crystal & space group & system & method & remark & formation energy [eV] \\
\hline
In$_{4}$Pd$_{5}$Pt$_{4}$ & P$\bar{1}$ & neutral palladium-on-platinum antisite (PdPt) (site 1 of 2), relative to the pure elements, supercell of 26 atoms & r²SCAN-L & doubtful: it includes the strain energy of another functional's geometry & -0.16 \\